{"formula": "monoclinic In₂Ge₂O₇", "xc": "G0W0 from r2SCAN (with r2SCAN's spin-orbit coupling added)", "calculated least direct gap by G0W0 with spin-orbit coupling [eV]": 4.54, "calculated excess of the least direct gap over the band gap by G0W0 with spin-orbit coupling [eV]": 0.00}
{"formula": "ScTi₃O", "sg": "Pm-3m", "xc": "r2SCAN", "net moment [μB/atom]": 0.00}
{"formula": "TaCoNi₂", "sg": "Amm2", "case": "neutral V_{Ni}, Ni-rich", "xc": "r2SCAN", "defect formation energy [eV]": 1.82}
{"formula": "ordered ZnTe₀.₈Se₀.₂", "sg": "P3m1", "case": "Alᵢ", "xc": "r2SCAN+rVV10", "change of the cell's net moment with one Al atom added [μB]": 0.00}
{"formula": "SrGaIrO6", "sg": "P312", "xc": "r2SCAN", "density [g/cm³]": 6.02, "energy above competing phases [meV/atom]": 76, "cohesive energy [eV/atom]": 4.80}
{"formula": "HfBr(0001) slab", "sg": "R-3m", "xc": "r2SCAN+rVV10", "work function [eV]": 3.00}
{"formula": "Y₃NbO₇", "sg": "C222₁", "xc": "the study of doping limits (r2SCAN, against HSE06's band edges)", "n-type doping limit below the conduction-band bottom [eV]": 0.61, "p-type doping limit above the valence-band top [eV]": 1.53}
{"formula": "Mg₁₅MnSi₈O₃₂", "sg": "R-3m", "xc": "r2SCAN0", "energy of formation [eV/atom]": -3.04}
{"formula": "CaFePH", "sg": "P4/nmm", "xc": "HSE06", "calculated band gap [eV]": 0.69}
{"formula": "Li₂SrSnTe₄", "sg": "I-42m", "case": "neutral V_{Te}", "xc": "r2SCAN+rVV10", "change of the net moment by a vacancy [μB]": 0.00}
{"formula": "Gd₁₁Al₂₀SbO₄₈", "sg": "F222", "case": "gap: HSE06, wavelength: 589, thickness: 500", "xc": "an independent-particle absorption spectrum (r2SCAN, shifted to HSE06's gap)", "calculated height of the onset of absorption above the band gap [eV]": 0.24, "refractive index at 589 nm": 1.90, "birefringence at 589 nm": 0.003}
{"formula": "PbTeSe₃", "sg": "P2₁/c", "case": "neutral V_{Se}, Se-rich", "xc": "r2SCAN+rVV10", "defect formation energy [eV]": 0.31}